formula & space group & system & functional & remark & result \\
\hline
tetragonal La$_2$BiTe & I4$_1$/amd & (001) slab, film thickness 9.7 Å & DFT-HSE06 & doubtful: it includes the strain energy of another functional's geometry & surface energy 0.44 J m-2 \\
orthorhombic Sc$_6$ZnAl$_5$ & Cmmm & (010) slab, film thickness 21.2 Å & r2SCAN+D3(BJ) & - & DOS near E$_F$ (about ±0.2 eV) 0.451 states/eV per atom \\